First-principles data

When Ru2Ge [#62] is calculated with r²SCAN, the absorptive part of the interband relative permittivity at 0.5 eV is 76, the absorptive part of the interband relative permittivity at 0.75 eV is 59, the absorptive part of the interband relative permittivity at 1 eV is 46, the absorptive part of the interband relative permittivity at 1.25 eV is 45, the absorptive part of the interband relative permittivity at 1.5 eV is 39 and the absorptive part of the interband relative permittivity at 2 eV is 33.

When CaGa2Al2 [#139] is calculated with r²SCAN, the partial DOS of Ca 3d states at EF per eV and Ca atom is 0.26, the partial DOS of Ga 4s states at EF per eV and Ga atom is 0.11, the partial DOS of Ga 4p states at EF per eV and Ga atom is 0.22 and the partial DOS of Al 3p states at EF per eV and Al atom is 0.17.